Calculated properties

Crystal; System; Functional; Remark; Shortest Nb–O bond length for 6-coordinate Nb [Å]; Longest Nb–O bond distance at the 6-coordinate Nb site [Å]; Shortest Nb–Br bond length for 6-coordinate Nb [Å]; Longest Nb–Br bond distance at the 6-coordinate Nb site [Å]
an NbOI2-type monolayer of NbOBr2; at +4% biaxial strain, uniform polarization reversal at fixed lattice, at the transition state; r²SCAN+rVV10; not checked against measurements; 1.78; 2.25; 2.59; 2.71